When AuCuRb2O4 in Amm2 is calculated with HSE06 (remark: doubtful: two programs disagree under PBEsol), the theoretical band-gap energy is 2.38 eV.
We ran HISS on the (100) surface of FeCoHfSi2 in I-4m2 (3.8 Å film) (remark: doubtful) and found that its theoretical band-gap energy is 0.26 eV.
When marcasite-type OsTe2 is calculated with HSEsol, the theoretical band-gap energy is 1.12 eV.
We ran GW (G0W0 from r2SCAN) on the InCuS2(11-20) surface in R3m (5.8 Å thick film) and found that its theoretical band-gap energy is 1.35 eV. In the lab, bulk InCuS2 (tetragonal, I-42d) shows a band gap of 1.5 eV (direct).
We ran HSEsol on the AlZn2Mg2(100) surface in P4/mbm (13.2 Å thick film) and found that its theoretical band-gap energy is 0.00 eV.
When the AuSbS2(001) surface in P-1 (11.9 Å thick film) is calculated with HSE12, the theoretical band-gap energy is 2.17 eV.
We ran PBEsol on the Cu4Au(110) surface in I4/mmm (5.8 Å thick film) and found that its theoretical band-gap energy is 0.00 eV.
We ran r2SCAN on In4ZnCa5 in P4/mmm and found that its theoretical band-gap energy is 0.00 eV.
When the Ga4Ir2Sc3(001) surface in C2/m (13.9 Å thick film) is calculated with HSE06, the theoretical band-gap energy is 0.00 eV.
When a sheet of IrSF in P3m1 (4 layers) is calculated with rVV10, the theoretical band-gap energy is 0.00 eV.
When the (10-11) surface of NaMnCl3 in R-3 (21.6 Å film) is calculated with HSE12s, the theoretical band-gap energy is 5.24 eV.
We ran HSE12s on AgCo2Zr3 in P4/mmm and found that its theoretical band-gap energy is 0.00 eV.
When the MgCs2I4(100) surface in I4/mmm (8.7 Å thick film) is calculated with TASK, the theoretical band-gap energy is 4.60 eV.
We ran HSE12s on the Ni4CoFe5(110) surface in P4/mmm (5.2 Å thick film) and found that its theoretical band-gap energy is 0.00 eV.
We ran r2SCAN on the (11-20) surface of Ti2Ru4PtAl3 in R3m (6.4 Å film) and found that its theoretical band-gap energy is 0.00 eV.
We ran HSE03 on BeMgSi2As3P in P1 and found that its theoretical band-gap energy is 1.59 eV.